DFT results

Task: estimate the r²SCAN result for an InAl₂As₂Sb(100) slab [I4̄m2, no. 119] (film thickness 10.6 Å).
Answer: calculated E_gap 0.90 eV

Q: What does HSE06 give for Y₆In₂C [Fm3̄m, no. 225]?
A: The calculated E_gap is 0.00 eV.

Q: What does HSE12 give for a KScO₂(112̄0) slab [P6₃/mmc, no. 194] (film thickness 8.0 Å)?
A: The calculated E_gap is 3.69 eV.

Task: estimate the r²SCAN result for Ca₂IrRhO₆ [C2/m, no. 12].
Answer: calculated E_gap 0.00 eV

Task: estimate the HSE06 result for a PtCu₃(0001) slab [P6₃/mmc, no. 194] (film thickness 4.2 Å).
Answer: calculated E_gap 0.00 eV
When bulk PtCu3 (disordered fcc (A1), Fm-3m) is measured, the band gap is 0 eV (metallic, no gap).

Task: estimate the vdW-DF-cx result for a Mn₂Fe(001) slab [C2/c, no. 15] (film thickness 3.9 Å).
Answer: calculated E_gap 0.00 eV

Task: estimate the HSE12s result for Ba₂Pt₂Ga₂SnPbGe₂ [C2, no. 5].
Answer: calculated E_gap 0.00 eV

Q: What does HSE06 give for the (001) surface of PdAu4Ag4 [I4/mmm] (8.0 Å film)?
A: The calculated E_gap is 0.00 eV.

Task: estimate the r²SCAN result for the (110) surface of Y3Ag2Al [P4/mmm] (10.1 Å film).
Answer: calculated E_gap 0.00 eV

Q: What does r²SCAN give for CoNiZn2 [Fm-3m]?
A: The calculated E_gap is 0.00 eV.

Q: What does RS-DDH give for Mg2ZnSn5O8 [Pmm2]?
A: The calculated E_gap is 1.97 eV.

Q: What does HSE06 give for a BaPdO₃(112̄0) slab [P6₃mc, no. 186] (film thickness 11.3 Å)?
A: The calculated E_gap is 2.92 eV.

Task: estimate the r2SCAN+rVV10 result for V₇Co₆ [R3̄m, no. 166].
Answer: calculated E_gap 0.00 eV

Task: estimate the r²SCAN result for a TaNbW₂(110) slab [Fm3̄m, no. 225] (film thickness 11.3 Å).
Answer: calculated E_gap 0.00 eV

Task: estimate the HSE06 result for the (100) facet of PdF₄ (palladium tetrafluoride) [Fdd2, no. 43] (film thickness 11.5 Å).
Answer: calculated E_gap 1.59 eV

Task: estimate the B3PW91 result for Ba₃La₃As₂PSe₃ [Cm, no. 8].
Answer: calculated E_gap 1.79 eV

Q: What does r²SCAN give for a RhPt₂Al₄(0001) slab [R3̄m, no. 166] (film thickness 13.7 Å)?
A: The calculated E_gap is 0.00 eV.

Task: estimate the HSE06 result for ScPtIn₂ [Cmcm, no. 63].
Answer: calculated E_gap 0.00 eV

Q: What does HSE06 give for SnGeC2 [P-4m2]?
A: The calculated E_gap is 2.01 eV.

Task: estimate the HISS result for an atomically thin sheet of Sn₄PtS₈Se₂ [Cm, no. 8] (1 layer thick).
Answer: calculated E_gap 2.33 eV

Q: What does MS0 give for Pb₃Hg₃SeTe₅ [Cm, no. 8]?
A: The calculated E_gap is 0.57 eV.

Q: What does v2-sregTM give for a Mg₅Rh₄Ga₂(001) slab [P1̄, no. 2] (film thickness 22.4 Å)?
A: The calculated E_gap is 0.00 eV.

Q: What does HISS give for a Sc₄Zr(110) slab [I4/m, no. 87] (film thickness 15.2 Å)?
A: The calculated E_gap is 0.00 eV.

Task: estimate the AM05 result for V (vanadium) [Fd3̄m, no. 227].
Answer: calculated E_gap 0.00 eV
In the lab, V (phase not stated) shows a band gap of 0 eV (metallic, no gap).